{"compound": "ThPdIn", "space_group": "P-62m", "system": "(11-21) face", "method": "r²SCAN", "surface formation energy [J m-2]": 1.21}
{"compound": "PdSn2", "space_group": "P4/mbm", "system": "(112) face", "method": "r²SCAN", "surface formation energy [J m-2]": 0.65}